* AsGa, (Hᵢ–Si_As) defect complex, charge 0, atom: As with 4 Ga at 2.41 to 2.47 Å, 3.2 Å from the defect: PBEsol ΔSCF on r2SCAN geometries (remark: such values missed their lab check; one k-point can split like atoms by about 0.3 eV) As 3d binding energy shift with respect to the pristine bulk 0.12 eV